[r²SCAN] Rb₂LiCoH₆ (P3̄m1): rms displacement along one axis at 0 K (Rb) = 0.055 Å, rms displacement along one axis at 0 K (Li) = 0.088 Å, rms displacement along one axis at 0 K (Co) = 0.048 Å, rms displacement along one axis at 0 K (H) = 0.141 Å
[r²SCAN] Mg₄IrPdSi₂ (P6̄m2): rms displacement along one axis at 0 K (Mg) = 0.057 Å, rms displacement along one axis at 0 K (Ir) = 0.029 Å, rms displacement along one axis at 0 K (Pd) = 0.036 Å, rms displacement along one axis at 0 K (Si) = 0.050 Å
[r²SCAN] Ba(N₃)₂ (P2₁/m): rms displacement along one axis at 0 K (Ba) = 0.041 Å, rms displacement along one axis at 0 K (N) = 0.074 Å
[r²SCAN] LiRaYS₃ (Cmcm): rms displacement along one axis at 0 K (Li) = 0.083 Å, rms displacement along one axis at 0 K (Ra) = 0.037 Å, rms displacement along one axis at 0 K (Y) = 0.039 Å, rms displacement along one axis at 0 K (S) = 0.053 Å